Calculated properties

1. thermal ALD of Rh on Rh(111) from [RhCl(CO)2]2, then O2, doses: 10 Pa for 2 s then 100 Pa for 10 s, with 5 s purges: a mean-field microkinetic model on RPBE//rev-vdW-DF2 (worse than guessing on published processes) (remark: this model missed its lab check; the model has no sink for the precursor's carbon, so any that stays limits growth; no growth of Rh, with solid RhO2 favoured; that may be false, as this functional puts deposition too far uphill) net Rh growth per cycle at 200 °C 0.00 atoms/nm²